Relaxed structures from a DFT study of interstitial Si in Bi3SbTe6 (R-3m)

They can include metastable forms and reference structures, such as a clean host or a free molecule. Learned potentials proposed many of the starting structures, and made any amorphous part.

A periodic cell (Bi36Sb12SiTe72), relaxed in r2SCAN+rVV10:
121
Lattice="-4.3691 -12.6126 10.4233 -13.1074 2.5225 10.4233 -13.1074 -2.5225 -10.4233" pbc="T T T"
Te -13.105 -2.522 -10.407
Te -15.349 -3.82 -6.639
Te -17.45 -2.583 -3.752
Te -13.08 -2.507 -3.825
Te -15.336 -6.258 -3.745
Te -8.727 -2.562 -3.719
Bi -15.304 -8.838 -2.057
Bi -19.662 -1.266 -2.068
Bi -15.268 -1.254 -2.064
Sb -17.452 -5.045 -1.99
Bi -13.103 -5.022 -2.037
Sb -8.775 -5.021 -1.97
Bi -10.936 -1.273 -2.036
Bi -6.555 -1.263 -2
Te -15.295 -11.352 -0.012
Te -17.484 -7.568 -0.011
Te -13.097 -7.571 -0.037
Te -24.001 -3.774 0.036
Te -19.65 -3.763 -0.001
Te -15.285 -3.755 0.004
Te -10.967 -3.768 0.045
Te -6.55 -3.792 0.039
Te -21.815 -7.559 0.057
Te -8.74 -0.067 0.106
Te -4.368 -0.012 0.053
Bi -10.796 -6.373 1.931
Bi -15.264 -13.866 2.036
Sb -17.471 -10.106 2.026
Bi -13.084 -10.117 1.998
Bi -15.339 -6.332 1.974
Sb -21.831 -2.507 2.032
Bi -17.5 -2.493 1.997
Bi -19.661 -13.861 2.071
Bi -21.823 -10.095 2.102
Bi -24.03 -6.297 2.073
Bi -19.626 -6.261 2.079
Bi -6.554 -6.294 2.084
Bi -8.737 -2.561 2.061
Bi -26.204 -2.538 2.057
Sb -4.358 -2.523 2.083
Sb -13.232 -2.327 2.175
Te -15.376 -8.89 3.692
Te -10.811 -8.923 3.667
Te -19.713 -1.257 3.738
Te -15.386 -1.058 3.722
Te -17.46 -12.553 3.765
Te -13.1 -12.609 3.792
Te -24.087 -8.861 3.793
Te -6.644 -8.876 3.77
Te -19.578 -8.838 3.778
Te -8.774 -5.093 3.841
Te -26.217 -5.045 3.844
Te -21.832 -4.954 3.774
Te -17.436 -4.979 3.803
Te -4.377 -4.998 3.799
Te -23.965 -1.285 3.756
Te -6.514 -1.336 3.81
Te -10.98 -1.237 3.778
Te -21.839 -12.62 3.863
Te -13.054 -5.833 3.949
Si -13.095 -3.371 4.648
Te -21.817 -7.534 6.547
Te -19.56 -11.297 6.646
Te -4.376 -7.572 6.607
Te -17.418 -7.539 6.58
Te -8.728 -0.021 6.619
Te -24.069 -11.301 6.656
Te -15.286 -11.312 6.708
Te -10.871 -11.311 6.745
Te -6.621 -11.322 6.702
Te -8.759 -7.653 6.721
Te -26.198 -7.616 6.66
Te -10.987 -3.791 6.725
Te -6.482 -3.754 6.692
Te -23.952 -3.707 6.678
Te -19.723 -3.657 6.656
Te -15.159 -3.706 6.669
Te -13.102 -0.081 6.721
Te -17.49 0.032 6.651
Te -13.079 -7.695 6.819
Bi -19.607 -6.294 8.247
Bi -21.815 -10.056 8.339
Sb -17.464 -10.157 8.435
Sb -26.215 -10.092 8.39
Bi -4.386 -10.087 8.393
Bi -24.003 -6.305 8.35
Bi -15.331 -6.338 8.392
Bi -6.564 -6.337 8.376
Bi -17.533 -2.505 8.399
Bi -8.701 -2.538 8.406
Bi -15.313 1.248 8.414
Bi -10.909 1.247 8.389
Bi -13.11 -10.148 8.534
Sb -8.741 -10.119 8.461
Bi -10.917 -6.364 8.497
Sb -13.092 -2.518 8.502
Te -17.483 -12.474 10.336
Te -19.621 -8.742 10.328
Te -26.209 -12.606 10.407
Te -21.84 -12.569 10.377
Te -24.012 -8.815 10.381
Te -6.568 -8.84 10.439
Te -21.786 -5.048 10.379
Te -17.481 -5.013 10.433
Te -10.907 -8.855 10.522
Te -15.298 -8.791 10.466
Te -13.096 -5.055 10.496
Te -15.294 -1.257 10.463
Bi -24.04 -11.329 12.433
Bi -19.687 -11.206 12.373
Sb -21.816 -7.581 12.401
Bi -10.909 -11.37 12.539
Bi -15.283 -11.276 12.484
Sb -13.092 -7.554 12.489
Bi -17.484 -7.54 12.503
Bi -15.278 -3.774 12.496
Te -21.865 -10.001 14.137
Te -17.512 -10.066 14.232
Te -13.125 -10.037 14.234
Te -15.252 -6.34 14.215
Te -15.236 -8.795 17.103

A periodic cell (Bi36Sb12SiTe72, charge +2), relaxed in r2SCAN+rVV10:
121
Lattice="-4.3691 -12.6126 10.4233 -13.1074 2.5225 10.4233 -13.1074 -2.5225 -10.4233" pbc="T T T"
Te -15.304 -3.802 -6.694
Te -15.306 -6.265 -3.752
Te -17.45 -2.591 -3.77
Te -13.104 -2.515 -3.773
Te -10.803 -6.238 -3.613
Te -8.745 -2.66 -3.594
Bi -15.28 -8.824 -2.07
Sb -17.461 -5.053 -2.084
Bi -19.661 -1.262 -2.098
Bi -13.132 -4.993 -1.99
Bi -15.294 -1.255 -2.041
Bi -10.993 -1.236 -1.968
Bi -6.491 -1.235 -1.971
Sb -8.737 -5.037 -1.657
Te -19.631 -3.799 -0.082
Te -15.283 -11.341 -0.014
Te -17.464 -7.564 -0.014
Te -13.096 -7.562 0.006
Te -15.29 -3.782 0
Te -17.485 -0.003 -0.007
Te -13.121 0 0.016
Te -8.742 -0.008 0.03
Te -4.363 -0.002 0.004
Te -8.743 -7.597 0.081
Te -10.953 -3.77 0.081
Te -6.531 -3.771 0.079
Sb -21.846 -2.532 1.654
Bi -19.64 -13.842 2.025
Bi -15.27 -13.794 1.965
Bi -21.84 -10.088 2.011
Sb -17.469 -10.076 1.983
Bi -13.109 -10.081 2.041
Bi -24.091 -6.33 1.973
Bi -19.593 -6.33 1.971
Bi -15.289 -6.312 2.038
Bi -26.236 -2.562 1.986
Bi -17.449 -2.576 1.988
Bi -10.924 -6.306 2.099
Bi -6.548 -6.303 2.102
Sb -13.118 -2.511 2.082
Bi -8.734 -2.515 2.102
Sb -4.34 -2.497 2.067
Te -21.837 -4.906 3.597
Te -23.902 -1.321 3.598
Te -19.781 -1.329 3.611
Te -17.456 -12.536 3.707
Te -19.59 -8.85 3.701
Te -15.36 -8.868 3.732
Te -24.082 -8.847 3.707
Te -21.821 -12.593 3.778
Te -13.114 -12.607 3.777
Te -10.877 -8.881 3.775
Te -6.609 -8.879 3.776
Te -17.477 -5.052 3.771
Te -26.203 -5.041 3.767
Te -13.133 -4.975 3.768
Te -8.739 -5.044 3.84
Te -4.342 -4.965 3.761
Te -15.277 -1.305 3.752
Te -10.996 -1.282 3.774
Te -6.472 -1.275 3.761
Si -21.844 -2.515 5.21
Te -21.838 -7.57 6.648
Te -13.132 -7.585 6.646
Te -4.358 -7.564 6.617
Te -8.737 0.001 6.581
Te -24.08 -11.297 6.651
Te -19.59 -11.311 6.69
Te -15.363 -11.329 6.724
Te -10.873 -11.33 6.716
Te -6.622 -11.315 6.688
Te -26.188 -7.606 6.67
Te -17.501 -7.642 6.719
Te -8.743 -7.646 6.695
Te -15.276 -3.762 6.694
Te -11.004 -3.77 6.663
Te -6.478 -3.762 6.651
Te -13.133 -0.078 6.662
Te -17.488 -0.002 6.656
Te -19.787 -3.725 6.826
Sb -26.217 -10.08 8.341
Bi -8.742 -2.529 8.32
Bi -10.929 1.259 8.322
Bi -21.844 -10.099 8.38
Sb -17.485 -10.103 8.441
Bi -13.113 -10.09 8.414
Sb -8.74 -10.088 8.42
Bi -4.374 -10.079 8.371
Bi -23.999 -6.358 8.43
Bi -15.314 -6.337 8.4
Bi -10.94 -6.326 8.384
Bi -6.544 -6.317 8.372
Bi -17.456 -2.483 8.437
Sb -13.136 -2.547 8.357
Bi -15.296 1.266 8.382
Bi -19.685 -6.385 8.463
Te -26.211 -12.58 10.343
Te -10.943 -1.274 10.345
Te -24.029 -8.828 10.424
Te -19.673 -8.839 10.441
Te -15.299 -8.831 10.443
Te -10.922 -8.829 10.424
Te -6.548 -8.827 10.403
Te -17.49 -5.044 10.449
Te -13.113 -5.041 10.421
Te -8.735 -5.038 10.392
Te -15.291 -1.261 10.425
Bi -24.062 -11.297 12.415
Sb -13.104 -7.571 12.426
Bi -19.673 -11.356 12.496
Bi -15.3 -11.34 12.477
Bi -10.906 -11.332 12.465
Sb -21.843 -7.574 12.508
Bi -17.473 -7.578 12.477
Bi -15.288 -3.789 12.466
Te -17.488 -10.093 14.23
Te -21.871 -10.05 14.177
Te -13.101 -10.012 14.156
Te -15.222 -6.343 14.158
Te -15.238 -8.777 17.073
Te -17.464 -10.091 20.822

A periodic cell (Bi36Sb12SiTe72, charge +4), relaxed in r2SCAN+rVV10:
121
Lattice="-4.3691 -12.6126 10.4233 -13.1074 2.5225 10.4233 -13.1074 -2.5225 -10.4233" pbc="T T T"
Te -15.383 -3.808 -6.639
Te -13.113 -2.538 -3.812
Te -15.359 -6.29 -3.711
Te -17.49 -2.606 -3.724
Te -8.722 -2.555 -3.728
Sb -8.662 -4.998 -2.172
Bi -13.116 -5.064 -2.079
Bi -19.694 -1.283 -2.062
Bi -15.294 -1.278 -2.064
Bi -10.964 -1.245 -2.077
Bi -15.316 -8.846 -1.977
Sb -17.491 -5.073 -2.014
Bi -6.685 -1.117 -1.816
Te -19.664 -11.353 0.04
Te -15.286 -11.355 0.034
Te -21.865 -7.567 0.029
Te -17.482 -7.573 0.028
Te -13.085 -7.557 0.02
Te -19.69 -3.805 0.006
Te -15.268 -3.799 0.001
Te -6.581 -3.802 0.037
Te -21.873 -0.009 0.012
Te -13.092 -0.006 0.005
Te -4.377 0.004 0.05
Te -17.431 -15.121 0.05
Te -8.74 -7.568 0.082
Te -24.035 -3.786 0.077
Te -10.925 -3.788 0.079
Te -8.805 0.013 0.057
Sb -22.062 -2.659 1.836
Sb -12.903 -2.643 1.83
Bi -17.488 -2.65 1.857
Sb -17.476 -10.084 2.023
Bi -13.119 -10.064 2.045
Bi -15.301 -6.331 2.046
Sb -4.367 -2.515 2.046
Bi -19.663 -13.841 2.098
Bi -15.258 -13.831 2.125
Bi -21.847 -10.099 2.066
Bi -24.07 -6.377 2.095
Bi -19.675 -6.336 2.059
Bi -10.929 -6.309 2.139
Bi -6.53 -6.245 2.14
Bi -26.271 -2.533 2.131
Bi -8.68 -2.527 2.139
Te -10.842 -8.873 3.743
Te -21.881 -4.983 3.715
Te -13.113 -4.953 3.735
Te -23.981 -1.321 3.731
Te -10.987 -1.329 3.746
Te -19.579 -1.215 3.746
Te -21.845 -12.605 3.837
Te -13.072 -12.597 3.795
Te -17.474 -12.53 3.776
Te -24.106 -8.903 3.775
Te -19.601 -8.871 3.756
Te -15.354 -8.863 3.756
Te -6.642 -8.847 3.751
Te -26.227 -5.061 3.849
Te -17.478 -5.042 3.767
Te -4.349 -4.954 3.796
Te -6.466 -1.284 3.792
Te -15.389 -1.215 3.76
Te -8.731 -5.038 3.876
Si -17.489 -0.01 4.509
Te -21.857 -7.568 6.609
Te -8.753 -0.025 6.614
Te -24.106 -11.325 6.697
Te -19.605 -11.321 6.689
Te -15.35 -11.314 6.699
Te -26.232 -7.636 6.709
Te -17.472 -7.639 6.696
Te -13.118 -7.573 6.66
Te -8.752 -7.649 6.732
Te -4.378 -7.56 6.661
Te -19.681 -3.758 6.698
Te -15.268 -3.786 6.742
Te -11.014 -3.781 6.705
Te -6.503 -3.77 6.71
Te -23.967 -3.749 6.66
Te -13.128 -0.074 6.731
Te -10.883 -11.311 6.764
Te -6.614 -11.309 6.76
Te -17.488 -0.014 7.009
Bi -19.675 -6.365 8.348
Bi -24.051 -6.307 8.345
Bi -8.763 -2.562 8.348
Bi -10.919 1.253 8.337
Sb -26.236 -10.091 8.413
Bi -21.859 -10.092 8.363
Sb -17.483 -10.103 8.403
Bi -13.122 -10.047 8.441
Bi -4.372 -10.043 8.421
Bi -10.938 -6.338 8.437
Bi -6.561 -6.334 8.429
Sb -13.192 -2.593 8.378
Sb -8.743 -10.075 8.471
Bi -15.273 -6.389 8.461
Bi -17.464 -2.708 8.633
Bi -15.137 1.372 8.576
Te -21.849 -12.613 10.396
Te -24.03 -8.802 10.423
Te -19.661 -8.812 10.433
Te -15.318 -8.845 10.466
Te -10.941 -8.834 10.464
Te -17.499 -5.112 10.487
Te -13.125 -5.053 10.46
Te -15.292 -1.279 10.466
Bi -24.122 -11.297 12.273
Bi -19.612 -11.322 12.289
Sb -21.833 -7.323 12.267
Bi -10.911 -11.326 12.524
Sb -13.127 -7.585 12.46
Bi -15.276 -3.79 12.522
Bi -15.33 -11.333 12.579
Bi -17.474 -7.614 12.583
Te -21.854 -10.198 14.191
Te -13.116 -10.019 14.212
Te -15.232 -6.353 14.213
Te -17.531 -10.124 14.268
Te -15.248 -8.791 17.129

A periodic cell (Bi36Sb12SiTe72), relaxed in r2SCAN+rVV10:
121
Lattice="-4.3691 -12.6126 10.4233 -13.1074 2.5225 10.4233 -13.1074 -2.5225 -10.4233" pbc="T T T"
Te -13.105 -2.522 -10.403
Te -15.338 -3.817 -6.665
Te -13.091 -2.513 -3.792
Te -15.353 -6.26 -3.719
Te -10.858 -6.232 -3.721
Te -17.468 -2.595 -3.731
Te -8.736 -2.569 -3.705
Bi -19.662 -1.262 -2.055
Bi -15.303 -8.839 -2.049
Sb -17.447 -5.034 -1.972
Bi -13.105 -5.021 -2.02
Sb -8.777 -5.012 -1.956
Bi -15.273 -1.256 -2.05
Bi -10.927 -1.269 -2.025
Bi -6.556 -1.258 -1.995
Te -15.294 -11.353 -0.012
Te -17.489 -7.573 -0.012
Te -13.097 -7.574 -0.035
Te -24.01 -3.779 0.034
Te -19.656 -3.773 0.004
Te -15.278 -3.755 0.016
Te -10.956 -3.772 0.047
Te -6.548 -3.788 0.034
Te -21.816 -7.561 0.056
Te -8.739 -0.065 0.1
Te -4.372 -0.01 0.05
Bi -10.803 -6.368 1.928
Bi -15.266 -13.866 2.028
Sb -17.475 -10.11 2.004
Bi -13.089 -10.117 1.995
Bi -15.339 -6.342 1.966
Bi -26.206 -2.538 2.05
Sb -21.839 -2.506 2.019
Bi -17.5 -2.497 1.993
Bi -19.663 -13.866 2.059
Bi -21.821 -10.097 2.089
Bi -24.034 -6.298 2.061
Bi -19.629 -6.275 2.068
Bi -6.553 -6.296 2.064
Bi -8.741 -2.56 2.058
Sb -4.362 -2.522 2.062
Sb -13.204 -2.331 2.183
Te -17.451 -12.538 3.735
Te -15.372 -8.897 3.675
Te -10.8 -8.918 3.661
Te -6.635 -8.87 3.74
Te -21.821 -4.942 3.747
Te -23.949 -1.28 3.736
Te -19.713 -1.258 3.722
Te -15.353 -1.061 3.703
Te -21.826 -12.614 3.84
Te -13.089 -12.602 3.777
Te -24.076 -8.855 3.768
Te -19.559 -8.844 3.755
Te -8.755 -5.089 3.814
Te -26.205 -5.036 3.822
Te -17.419 -4.985 3.775
Te -4.37 -4.983 3.771
Te -6.496 -1.328 3.783
Te -10.955 -1.2 3.751
Te -13.056 -5.831 3.944
Si -13.094 -3.367 4.665
Te -17.421 -7.552 6.622
Te -4.391 -7.585 6.634
Te -21.827 -7.54 6.575
Te -8.741 -0.023 6.648
Te -24.088 -11.309 6.681
Te -19.568 -11.308 6.672
Te -15.302 -11.325 6.729
Te -6.639 -11.33 6.725
Te -8.771 -7.665 6.739
Te -26.213 -7.632 6.684
Te -11.006 -3.788 6.745
Te -6.486 -3.761 6.717
Te -19.738 -3.664 6.687
Te -15.173 -3.711 6.687
Te -13.12 -0.09 6.742
Te -17.501 0.028 6.672
Te -10.88 -11.314 6.755
Te -13.089 -7.698 6.822
Bi -21.815 -10.054 8.348
Bi -19.604 -6.29 8.269
Sb -26.215 -10.094 8.409
Sb -17.46 -10.148 8.442
Bi -4.384 -10.09 8.405
Bi -24.002 -6.302 8.358
Bi -15.32 -6.332 8.402
Bi -6.563 -6.333 8.388
Bi -17.531 -2.503 8.404
Bi -8.698 -2.536 8.413
Bi -10.912 1.248 8.403
Bi -15.314 1.25 8.428
Bi -13.107 -10.144 8.534
Sb -8.741 -10.118 8.467
Bi -10.916 -6.363 8.501
Sb -13.103 -2.512 8.513
Te -17.476 -12.482 10.339
Te -19.623 -8.749 10.336
Te -26.209 -12.605 10.411
Te -21.841 -12.572 10.38
Te -24.015 -8.819 10.384
Te -6.572 -8.843 10.438
Te -21.794 -5.046 10.381
Te -17.48 -5.015 10.434
Te -15.295 -8.782 10.452
Te -10.906 -8.849 10.51
Te -13.101 -5.049 10.489
Te -15.297 -1.26 10.463
Bi -24.04 -11.331 12.43
Bi -19.676 -11.208 12.356
Sb -21.825 -7.575 12.388
Bi -10.91 -11.368 12.528
Bi -15.287 -11.267 12.452
Sb -13.092 -7.554 12.469
Bi -17.479 -7.539 12.485
Bi -15.279 -3.775 12.486
Te -21.846 -9.99 14.118
Te -17.497 -10.057 14.204
Te -13.116 -10.024 14.197
Te -15.234 -6.335 14.186
Te -15.247 -8.805 17.127

A periodic cell (Bi36Sb12SiTe72, charge +3, atomic moments summing to 0.6 μB), relaxed in r2SCAN+rVV10:
121
Lattice="-4.3691 -12.6126 10.4233 -13.1074 2.5225 10.4233 -13.1074 -2.5225 -10.4233" pbc="T T T"
Te -15.376 -3.81 -6.679
Te -13.109 -2.53 -3.856
Te -15.358 -6.284 -3.757
Te -17.485 -2.605 -3.762
Te -8.716 -2.568 -3.745
Bi -13.105 -5.053 -2.113
Sb -8.698 -5.017 -2.124
Bi -19.69 -1.281 -2.097
Bi -15.286 -1.274 -2.1
Bi -10.962 -1.253 -2.113
Bi -15.309 -8.842 -2.042
Sb -17.489 -5.068 -2.048
Bi -6.696 -1.138 -1.863
Te -15.265 -3.798 -0.05
Te -15.286 -11.351 -0.01
Te -17.479 -7.572 -0.019
Te -13.089 -7.56 -0.037
Te -8.734 -7.575 0.013
Te -24.029 -3.782 0.035
Te -19.69 -3.804 -0.044
Te -10.925 -3.781 0.008
Te -6.575 -3.8 0.004
Te -21.87 -0.011 -0.036
Te -4.374 0.005 0.023
Sb -22.025 -2.637 1.848
Bi -17.482 -2.637 1.834
Sb -12.953 -2.616 1.857
Bi -21.846 -10.1 2.026
Sb -17.471 -10.081 1.984
Bi -13.112 -10.066 1.996
Bi -24.068 -6.366 2.046
Bi -19.666 -6.329 2.009
Bi -15.299 -6.324 1.994
Bi -10.919 -6.299 2.042
Sb -4.367 -2.516 2.012
Bi -19.665 -13.844 2.056
Bi -15.246 -13.828 2.079
Bi -6.544 -6.261 2.081
Bi -26.258 -2.54 2.083
Bi -8.698 -2.534 2.079
Te -17.466 -12.525 3.731
Te -24.105 -8.896 3.733
Te -19.596 -8.867 3.713
Te -15.345 -8.858 3.709
Te -10.843 -8.859 3.691
Te -6.648 -8.856 3.715
Te -21.871 -4.979 3.681
Te -17.472 -5.041 3.725
Te -13.102 -4.96 3.683
Te -4.361 -4.965 3.749
Te -23.967 -1.315 3.699
Te -10.994 -1.33 3.711
Te -6.479 -1.292 3.748
Te -19.61 -1.236 3.675
Te -15.341 -1.243 3.676
Te -21.843 -12.604 3.799
Te -13.061 -12.592 3.756
Te -26.225 -5.064 3.808
Te -8.741 -5.044 3.813
Si -17.483 -0.008 4.47
Te -19.597 -11.316 6.649
Te -21.853 -7.568 6.565
Te -13.115 -7.577 6.619
Te -4.38 -7.565 6.612
Te -23.954 -3.741 6.627
Te -8.754 -0.022 6.581
Te -24.104 -11.32 6.658
Te -15.347 -11.309 6.661
Te -10.879 -11.316 6.725
Te -6.617 -11.319 6.727
Te -8.752 -7.653 6.701
Te -26.225 -7.638 6.667
Te -17.468 -7.642 6.659
Te -15.258 -3.777 6.712
Te -11.017 -3.779 6.675
Te -6.507 -3.768 6.672
Te -19.689 -3.747 6.677
Te -13.134 -0.079 6.705
Te -17.485 -0.009 6.99
Bi -21.851 -10.084 8.325
Bi -19.68 -6.353 8.311
Bi -24.036 -6.301 8.311
Bi -8.762 -2.552 8.325
Bi -10.913 1.25 8.316
Sb -26.23 -10.092 8.38
Sb -17.482 -10.102 8.375
Bi -13.123 -10.054 8.398
Sb -8.745 -10.084 8.438
Bi -4.368 -10.046 8.381
Bi -15.277 -6.38 8.406
Bi -10.941 -6.334 8.398
Bi -6.557 -6.33 8.384
Sb -13.172 -2.58 8.372
Bi -15.138 1.363 8.55
Bi -17.475 -2.708 8.574
Te -30.53 -12.594 10.443
Te -21.847 -12.613 10.353
Te -17.46 -12.62 10.38
Te -13.173 -12.594 10.449
Te -24.027 -8.799 10.374
Te -19.657 -8.812 10.383
Te -15.316 -8.845 10.432
Te -10.939 -8.836 10.432
Te -6.554 -8.83 10.424
Te -17.493 -5.116 10.449
Te -13.126 -5.056 10.425
Te -8.756 -5.049 10.407
Te -15.287 -1.28 10.442
Bi -24.106 -11.3 12.25
Bi -19.613 -11.324 12.258
Sb -21.842 -7.38 12.286
Sb -13.128 -7.587 12.424
Bi -15.338 -11.334 12.53
Bi -10.914 -11.33 12.485
Bi -17.48 -7.619 12.534
Bi -15.282 -3.794 12.483
Te -21.849 -10.145 14.106
Te -17.534 -10.126 14.232
Te -13.123 -10.021 14.172
Te -15.237 -6.361 14.175
Te -15.246 -8.794 17.094

A periodic cell (Bi18Sb6SiTe36, charge +2), relaxed in r2SCAN+rVV10:
61
Lattice="-4.3691 -2.5225 -10.4233 8.7383 5.045 -10.4233 0 -15.1351 0" pbc="T T T"
Bi 4.422 0.023 -19.132
Sb 4.33 -7.535 -18.785
Te 4.429 -2.423 -17.157
Te 2.271 1.223 -17.201
Te 4.357 -10.006 -17.098
Te 2.238 -6.314 -17.054
Si 4.414 0.06 -15.678
Te 0.032 -5.029 -14.275
Te 0.003 -12.661 -14.167
Te 2.279 -8.833 -14.231
Te 6.501 -8.814 -14.209
Te 4.379 -5.114 -14.177
Te 2.157 -1.208 -14.086
Te 6.488 -1.224 -14.072
Te 4.311 2.444 -14.107
Bi 0.057 -7.564 -12.564
Bi -2.2 -11.306 -12.513
Sb 4.414 -7.594 -12.5
Bi -2.15 -3.78 -12.508
Bi 6.594 3.786 -12.459
Sb -0.059 -15.087 -12.416
Bi 2.144 -11.311 -12.402
Bi 2.187 -3.846 -12.448
Bi 6.569 -3.838 -12.431
Bi 4.306 -0.031 -12.176
Te -2.131 -6.347 -10.528
Te -2.191 -13.856 -10.421
Te -0.004 -10.089 -10.425
Te 4.383 -10.105 -10.423
Te 2.185 -6.323 -10.413
Te 6.552 -6.306 -10.425
Te -0.004 -2.524 -10.425
Te 8.724 -2.504 -10.431
Te 6.55 1.258 -10.431
Te 2.139 -13.836 -10.317
Te 4.366 -2.586 -10.341
Sb 0.077 -5.126 -8.466
Bi -2.2 -16.313 -8.408
Bi -2.16 -8.863 -8.434
Bi 6.541 -8.776 -8.416
Bi 6.519 -1.263 -8.388
Sb 4.318 2.47 -8.422
Bi -0.058 -12.613 -8.288
Bi 2.203 -8.876 -8.341
Bi 4.361 -5.112 -8.296
Bi 2.147 -1.278 -8.342
Te -2.174 -3.839 -6.767
Te 0.001 -7.525 -6.687
Te 2.101 -3.851 -6.663
Te -0.036 -15.152 -6.577
Te -2.279 -11.35 -6.618
Te 2.257 -11.404 -6.636
Te 4.372 -7.622 -6.558
Te 4.366 0.06 -6.649
Te -0.002 -10.038 -3.871
Te 2.263 -13.818 -3.769
Te 2.115 -6.257 -3.797
Te -0.004 -2.59 -3.781
Bi 0.017 -12.539 -2.126
Sb 0.04 -5.01 -2.023
Te 0.003 -15.067 -0.09

A periodic cell (Bi18Sb6SiTe36, charge +2), relaxed in r2SCAN+rVV10:
61
Lattice="-4.3691 -2.5225 -10.4233 8.7383 5.045 -10.4233 0 -15.1351 0" pbc="T T T"
Bi 4.439 0.03 -19.073
Sb 4.316 -7.541 -18.744
Te 4.425 -2.468 -17.178
Te 2.241 1.215 -17.2
Te 4.367 -10.034 -17.102
Te 2.225 -6.331 -17.055
Si 4.22 -0.189 -15.547
Te 0.043 -5.04 -14.275
Te -0.003 -12.662 -14.16
Te 2.287 -8.839 -14.236
Te 6.498 -8.83 -14.224
Te 4.389 -5.149 -14.175
Te 2.162 -1.228 -14.071
Te 6.441 -1.235 -14.08
Te 4.306 2.396 -14.128
Bi 0.06 -7.583 -12.572
Bi -2.204 -11.302 -12.515
Sb 4.406 -7.607 -12.469
Bi -2.144 -3.763 -12.517
Bi 6.583 3.779 -12.478
Bi 2.179 -11.329 -12.434
Bi 2.212 -3.905 -12.435
Bi 6.569 -3.835 -12.445
Sb -0.111 -15.03 -12.342
Bi 4.319 -0.025 -12.13
Te -2.19 -13.854 -10.451
Te -2.149 -6.348 -10.545
Te 0.008 -10.097 -10.429
Te 4.385 -10.121 -10.418
Te 2.203 -6.346 -10.445
Te 6.559 -6.314 -10.424
Te 0.011 -2.528 -10.43
Te 8.723 -2.51 -10.429
Te 6.564 1.26 -10.418
Te 2.12 -13.835 -10.323
Te 4.365 -2.605 -10.339
Bi -2.124 -8.884 -8.471
Bi -2.171 -16.354 -8.409
Bi 6.539 -8.779 -8.435
Sb 0.054 -5.069 -8.41
Bi 2.155 -1.263 -8.35
Bi 6.508 -1.273 -8.401
Sb 4.342 2.489 -8.39
Bi -0.053 -12.621 -8.286
Bi 2.202 -8.879 -8.338
Bi 4.347 -5.131 -8.311
Te -2.127 -3.833 -6.774
Te -0.005 -7.52 -6.687
Te 2.113 -3.841 -6.656
Te -2.272 -11.353 -6.619
Te 2.252 -11.404 -6.633
Te 4.374 -7.624 -6.562
Te -0.025 -0.019 -6.578
Te 4.373 0.061 -6.642
Te -0.003 -10.041 -3.875
Te 2.265 -13.804 -3.761
Te 2.111 -6.256 -3.8
Te 0.008 -2.588 -3.774
Bi -0.004 -12.556 -2.141
Sb 0.063 -4.994 -1.989
Te 0.006 -15.086 -0.094
